Calculated properties

## amorphous InGaZnO4 of low density (5.53 g/cm³), H atom (neighbours Zn at 1.78 Å (which has 4 O), Zn at 1.80 Å (4 O); nearest O at 2.46 and 2.51 Å) with the most spin in its sphere at interstitial H (charge 0; as H on metal; nearest metals Zn at 1.8 Å, Zn at 1.8 Å, Zn at 2.5 Å, Zn at 2.6 Å and Ga at 2.8 Å)
HSE06 on r2SCAN geometries results
remark: a learned potential made the glass; the structure isn't a minimum in HSE06; this form is never the stable one in HSE06
A_iso(¹H): 886 MHz
principal value of A(¹H) with the smallest magnitude: 884 MHz
¹H hyperfine coupling tensor principal component (intermediate in magnitude): 886 MHz
principal hyperfine parameter Aii of ¹H (largest in magnitude): 887 MHz